We ran PBEsol on HfWO4 (I41md) and found that its density of electronic states g(E) within roughly 0.4 eV on either side of the Fermi level is 0.374 states/eV per atom, its G_VRH is 90.13 GPa, its Young's modulus E in the Hill approximation is 241.8 GPa, its elastic constant C11 is 495.4 GPa, its elastic constant C12 is 70.14 GPa and its elastic constant C13 is 196.0 GPa. We ran PET-OMat-S (machine-learned potential) on K₂ZnO₂ (I4/mmm, tetragonal) and found that its lowest optical phonon frequency at Γ (imaginary shown as negative) is 63.82 cm^-1, its orientation-averaged phonon thermal conductivity at 300 K is 1.830 W/m·K, its κ_lat ⊥ c at 300 K is 1.492 W/m·K, its c-axis lattice thermal conductivity at 300 K is 2.507 W/m·K and its isotopically pure lattice thermal conductivity κ_pure at 300 K, averaged over x, y and z is 1.842 W/m·K. When BaSr2Mg (P4/mmm) is calculated with r2SCAN, the room-temperature resistivity is 49 μΩ cm. When SrPdCuGe₂ (I4̄m2, tetragonal) (at 16 GPa) is calculated with r2SCAN, the volume per atom is 17 Å3/atom. We ran r2SCAN on Al₃NAs₂ (I4̄m2, tetragonal) (at 8 GPa) and found that its volume strain ε_V is -6.839 %. When MgCd₂S₃ (I4̄m2, tetragonal) is calculated with PBEsol (remark: without LO-TO splitting), the highest phonon wavenumber at q = 0 (without LO–TO splitting) is 347 cm^-1. When Ag₂SeI₄ (I4/m, tetragonal) is calculated with r2SCAN, the static dielectric constant is 13. When MgCdSn₂Bi₄ (I4̄, tetragonal) is calculated with PBEsol+D3(BJ), the density of electronic states g(E) within roughly 0.2 eV on either side of the Fermi level is 0.057 states/eV per atom.